Computed values

We ran SG4 on NbCu2 in I4/mmm and found that its lowest zone-centre optic mode frequency (negative when imaginary) is 158.8 1/cm.
We ran PBEsol on ordered FeSn0.5Si0.5 in P4/mmm, No. 123 and found that its lowest zone-centre optic mode frequency (negative when imaginary) is 134.6 1/cm.
We ran rigid-ion Morse (force field) on ordered Sr0.8Ba0.2O in I4/m, No. 87 and found that its lowest zone-centre optic mode frequency (negative when imaginary) is 97.77 1/cm.
When Hf5Al in P-62m, No. 189 is calculated with PET-MAD-S 1.6 (machine-learned potential), the lowest zone-centre optic mode frequency (negative when imaginary) is 84.32 1/cm.
When Ti2N2S in Cmc2_1, No. 36 is calculated with PBEsol, the lowest zone-centre optic mode frequency (negative when imaginary) is 64.97 1/cm, the average high-frequency dielectric constant is 8.050 and the long-wavelength refractive index n∞ averaged over polarisation directions is 2.837.
We ran SevenNet-0 (machine-learned potential) on YAgSe2 in R-3m, No. 166 and found that its lowest zone-centre optic mode frequency (negative when imaginary) is 17.29 1/cm.
When Cs2CdGeTe4 in I-42m, No. 121 is calculated with MACE-MPA-0 (machine-learned potential), the lowest zone-centre optic mode frequency (negative when imaginary) is 25.94 1/cm.
We ran PBEsol on Y3PdIn5 in P-62m, No. 189 and found that its lowest zone-centre optic mode frequency (negative when imaginary) is 70.55 1/cm.
We ran EAM (force field) on Ta5WCo4 in P4/mmm, No. 123 and found that its lowest zone-centre optic mode frequency (negative when imaginary) is 49.29 1/cm.
We ran SevenNet-0 (machine-learned potential) on ZrGeO4 in Cmmm, No. 65 and found that its lowest zone-centre optic mode frequency (negative when imaginary) is 134.7 1/cm.
When tetragonal PbBi2Ta2O9 is calculated with SevenNet-l3i5 (machine-learned potential), the lowest zone-centre optic mode frequency (negative when imaginary) is -77.88 1/cm.
We ran PET-OMAD-S (machine-learned potential) on V2Ti3Si4 in P21/c and found that its lowest zone-centre optic mode frequency (negative when imaginary) is 138.5 1/cm.
We ran PBEsol on YS2 in P2_1/c, No. 14 and found that its lowest zone-centre optic mode frequency (negative when imaginary) is 90.54 1/cm.
We ran PBEsol on La2Si2O7 in Fd-3m, No. 227 and found that its lowest zone-centre optic mode frequency (negative when imaginary) is 47.22 1/cm.
When ordered MnSe0.5S0.25Te0.25 in I-42m, No. 121 is calculated with PET-OMat-S (machine-learned potential) (remark: not the ground state), the lowest zone-centre optic mode frequency (negative when imaginary) is 59.80 1/cm.
When W8Zn in I4/mmm is calculated with PET-OMat-S (machine-learned potential), the lowest zone-centre optic mode frequency (negative when imaginary) is 87.30 1/cm.
We ran MACE-MPA-0 (machine-learned potential) on PbNi2Cl6 in P-31m, No. 162 and found that its lowest zone-centre optic mode frequency (negative when imaginary) is 55.74 1/cm.
When Ba2SrAlO in P4/mmm, No. 123 is calculated with HSE06, the lowest zone-centre optic mode frequency (negative when imaginary) is 54.42 1/cm.
We ran PBEsol on ordered Ge0.75Si0.25 in P2_1/m, No. 11 and found that its lowest zone-centre optic mode frequency (negative when imaginary) is 51.38 1/cm.
When L21 Ni2FeAl is calculated with PET-OMat-S (machine-learned potential), the lowest zone-centre optic mode frequency (negative when imaginary) is 136.7 1/cm.
We ran PBEsol on CaIrFeP2 in I-4m2 and found that its lowest zone-centre optic mode frequency (negative when imaginary) is 146.0 1/cm.
When ordered Mg0.25Cd0.75Po in P-43m, No. 215 is calculated with PBEsol, the lowest zone-centre optic mode frequency (negative when imaginary) is 20.77 1/cm.
We ran PET-OMat-S+D3(BJ) (machine-learned potential) on C18H10Te4 in P-1 (at 3 GPa) and found that its lowest zone-centre optic mode frequency (negative when imaginary) is 39.27 1/cm.
We ran PET-OMat-S (machine-learned potential) on BaMoPO6 in P312, No. 149 and found that its lowest zone-centre optic mode frequency (negative when imaginary) is 94.29 1/cm.
When HgCu5 in Amm2, No. 38 is calculated with PBEsol, the lowest zone-centre optic mode frequency (negative when imaginary) is 60.46 1/cm.
We ran MACE-MPA-0 (machine-learned potential) on Co6Ge5Al in Cmmm, No. 65 and found that its lowest zone-centre optic mode frequency (negative when imaginary) is 90.81 1/cm.
When Hf2Ta2C3 in C2/m, No. 12 is calculated with MACE-MPA-0 (machine-learned potential), the lowest zone-centre optic mode frequency (negative when imaginary) is 116.2 1/cm.
We ran rVV10 on monoclinic benzene (C6H6) (P = 1 GPa) and found that its lowest zone-centre optic mode frequency (negative when imaginary) is 48.94 1/cm.
When ordered Hf0.8Zr0.2S1.8Se0.2 in P3m1, No. 156 is calculated with SevenNet-l3i5+D3(BJ) (machine-learned potential), the lowest zone-centre optic mode frequency (negative when imaginary) is 16.18 1/cm.
We ran MACE-MPA-0 (machine-learned potential) on ordered Sr2Sn0.5Ge0.5O4 in Cmmm, No. 65 and found that its lowest zone-centre optic mode frequency (negative when imaginary) is -27.83 1/cm.
When In8P7Sb in P-4m2 is calculated with PET-OMAD-S (machine-learned potential), the lowest zone-centre optic mode frequency (negative when imaginary) is 51.34 1/cm.
We ran SevenNet-0 (machine-learned potential) on Mg2TiNbIr2Zn2 in P-4m2, No. 115 and found that its lowest zone-centre optic mode frequency (negative when imaginary) is -54.32 1/cm.